First-principles data

formula	space group	functional	result
monoclinic Mo1 O2 Rb2 S2	C2/c	r²SCAN+rVV10	per-atom electron population of the occupied Rb(4p) states 6.0; VBM-referenced center of mass of the occupied Rb 4p partial DOS -9.66 eV; per-atom electron population of the occupied Mo(4d) states 4.1; VBM-referenced center of mass of the occupied Mo 4d partial DOS -3.95 eV; per-atom electron population of the occupied O(2p) states 4.8; VBM-referenced center of mass of the occupied O 2p partial DOS -3.22 eV
Y3Mg2Au3Cd	Amm2	r²SCAN	nearest-neighbour Mg–Au distance 2.72 Å; nearest-neighbour Au–Cd distance 2.88 Å; nearest-neighbour Y–Au distance 3.05 Å
orthorhombic Al1 Cu8 Zn2	Immm	r²SCAN	cell volume per atom 12.7 Å³/atom
orthorhombic Ru2 Sc7 Se2	Imm2	r²SCAN	enthalpy of formation -0.93 eV atom⁻¹